First-principles data

bare Si(100), with buckled dimers (p(2×2)), reaction GaMe3 → GaMe2* + Me* (dissociative adsorption), 1.18 nm² cell; r²SCAN+rVV10 (remark: this method missed its lab check on barriers; no saddle was found; the barrier from the intact adsorbed state is unknown); activation barrier (from the start of the path) 0.00 eV
a-Al2O3 (7.2 OH/nm²), reaction AlMe3 → AlMe2* + Me* (AlMe3 = trimethylaluminium), supercell area of 1.11 nm²; ωB97M-V//r²SCAN+rVV10 (remark: r2SCAN+rVV10 missed its lab check on barriers; includes a surface proton's move; one patch of a glass that a learned potential made; other bonds change too; the slab has a lower form); activation barrier (from the adsorbed state) 0.61 eV
otherwise H-covered Si(110), reaction I* + H* → HI(g) (recombinative desorption) at two bonded surface atoms (Ge-I and Ge-H), 1.25 nm² cell; rev-vdW-DF2//r²SCAN+rVV10 (remark: r2SCAN+rVV10 missed its lab check on barriers); activation barrier 1.75 eV; reverse barrier (from the adsorbed products) 0.04 eV; overall barrier (largest rise from any state to a later one, desorption included) 2.10 eV
bare Ru(0001), reaction [C6H17N2Si]* + TiCl4 → Cl* + [C6H17N2Si]TiCl3* at a full inhibitor layer of bis(dimethylamino)dimethylsilane (bound by SiMe2(NMe2)2 → SiC6H17N2* + ½ H2; 1.9 per nm²), 1.57 nm² cell; optB88-vdW//r²SCAN+rVV10 (remark: not checked against measurements; from a constrained structure, not a true saddle; the adsorbed precursor is ionized, so this holds only at about one per cell); activation barrier (from the adsorbed state) 0.44 eV
Ge(100)-2×1:H, with a single H on every dimer atom, reaction Ge-H* + Ge2H6 → Ge-GeH3* + GeH4, supercell area of 1.28 nm²; optB88-vdW//r²SCAN+rVV10 (remark: r2SCAN+rVV10 missed its lab check on barriers; a lower path may exist); activation barrier (from the adsorbed state) 1.93 eV; transition-state energy (relative to the separated reactants) 1.46 eV
bare (100) face of TiN, reaction MoF6 → MoF6* (between the inhibitors) at a full inhibitor layer of butanal (bound by butanal → C4H7O* + ½ H2; 5.6 per nm²), supercell area of 1.78 nm²; rev-vdW-DF2//r²SCAN+rVV10 (remark: not checked against measurements; the adsorbed precursor is ionized, so this holds only at about one per cell; the top may be a constrained point on the way into the layer); activation barrier (from the adsorbed state) 0.80 eV
InP(100)-(2×2), ending in P dimers with one H each, etch step *PH + HF(g) → F (on 2 In) + *PH-H (HF splitting its H-F bond), 1.39 nm² cell; HSE06-D3(BJ)//r²SCAN+rVV10 (remark: not checked against measurements); activation barrier (from the adsorbed state) 0.73 eV; transition-state energy (relative to the separated reactants) 0.38 eV; reverse barrier 0.73 eV
a-Si3N4 surface bearing 4.3 NH2 groups and 4.3 NH groups per nm², reaction N-H* + HfCp2Me2 → N-Hf(C5H5)2Me* + CH4 (HfCp2Me2 = bis(cyclopentadienyl)dimethylhafnium), supercell area of 1.16 nm²; optB88-vdW//r²SCAN+rVV10 (remark: r2SCAN+rVV10 missed its lab check on barriers; its edge-sharing tetrahedra may be unusually reactive; one patch of a glass that a learned potential made; the slab has a lower form); activation barrier (from the adsorbed state) 0.94 eV; transition-state energy (relative to the separated reactants) -0.04 eV